Crystal & Space group & System & Theory & Remark & Defect formation energy [eV] \\
\hline
SrPd$_{2}$Ga & R$\bar{3}$m, rhombohedral & $\mathrm{Vac_{Sr}}^{×}$ defect (16-fold site), 48-atom cell, μ$_{i}$ = μ$_{i}$(pure element) & DFT-r2SCAN & - & 1.64 \\
BaRh$_{2}$Zn & R3m, rhombohedral & $\mathrm{H_{i}}^{×}$ defect, 32-atom cell, μ$_{i}$ = μ$_{i}$(pure element) & r2SCAN+SOC & doubtful: it includes the strain energy of another functional's geometry & -0.48 \\
Ta$_{4}$CN & C2/m, monoclinic & $\mathrm{Vac_{Ta}}^{×}$ defect (next to 2 C and 1 N), 36-atom cell, μ$_{i}$ = μ$_{i}$(pure element) & PET-OMat-S (machine-learned potential) & - & 3.30 \\
SrAuSi & P3m1, trigonal & $\mathrm{Vac_{Au}}^{×}$ defect, 54-atom cell, μ$_{i}$ = μ$_{i}$(pure element) & DFT-PBEsol & - & 2.37 \\
CsRbTeSe & P3m1 & neutral Se vacancy, 36-atom cell, from the pure elements & PET-MAD-S 1.6 (machine-learned potential) & - & 1.07 \\
MgCu2-type YbFe$_{2}$ & - & $\mathrm{Fe_{Yb}}^{×}$ defect, Yb-rich case, periodic cell with 24 atoms & MACE-MPA-0 (machine-learned potential) & - & 0.17 \\
face-centered cubic aluminum & - & $\mathrm{N_{i}}^{×}$ defect, 27-atom cell, μ$_{i}$ = μ$_{i}$(pure element) & DFT-r2SCAN & doubtful & -1.00 \\
Ti$_{2}$TaSb & P4$_{2}$/mmc, tetragonal & $\mathrm{Ta_{Sb}}^{×}$ defect, 32-atom cell, μ$_{i}$ = μ$_{i}$(pure element) & DFT-PBEsol & - & 0.80 \\
IrZnIn$_{2}$ & P6$_{3}$/mmc, hexagonal & $\mathrm{Ne_{i}}^{×}$ defect, 32-atom cell, μ$_{i}$ = μ$_{i}$(pure element) & DFT-HSE06 & doubtful: it includes the strain energy of another functional's geometry & 2.69 \\
Ti4MnSe8 & I-4m2 & neutral H interstitial, 26-atom cell, from the pure elements & DFT-HSE06 & doubtful: it includes the strain energy of another functional's geometry & 0.13 \\
Cd5Hg2Te7 & Cm & neutral Hg vacancy (site 1 of 2), 42-atom cell, from the pure elements & PET-OMat-S (machine-learned potential) & - & 1.52 \\
Zr$_{7}$TaC$_{4}$N$_{4}$ & Pm, monoclinic & $\mathrm{Vac_{C}}^{×}$ defect (site 3 of 4), 32-atom cell, μ$_{i}$ = μ$_{i}$(pure element) & TM & doubtful: it includes the strain energy of another functional's geometry & 0.70 \\
MgLa$_{2}$Al & P4/mmm, tetragonal & $\mathrm{Mg_{Al}}^{×}$ defect, 32-atom cell, μ$_{i}$ = μ$_{i}$(pure element) & DFT-r2SCAN & - & 0.47 \\
La$_{2}$Al$_{2}$Ge & Cmcm, orthorhombic & $\mathrm{Vac_{La}}^{×}$ defect (12-fold site), 30-atom cell, μ$_{i}$ = μ$_{i}$(pure element) & MACE-MPA-0 (machine-learned potential) & - & 3.41 \\
YSc$_{2}$Cu & Cmcm, orthorhombic & $\mathrm{Vac_{Sc}}^{×}$ defect, 32-atom cell, μ$_{i}$ = μ$_{i}$(pure element) & vdW-DF2 & doubtful: it includes the strain energy of another functional's geometry & 1.36 \\
Zn$_{7}$SSe$_{6}$ & Imm2, orthorhombic & $\mathrm{Vac_{Se}}^{×}$ defect (site 3 of 3), 28-atom cell, μ$_{i}$ = μ$_{i}$(pure element) & DFT-r2SCAN & - & 3.92 \\